Computed values

tetragonal AgGaGeSe<sub>4</sub> (110) (I-4, tetragonal), top layer AgGaSe<sub>2</sub>, then Se, from the bulk band edges; DFT-HSE06; conduction band minimum below the vacuum level: 4.63 eV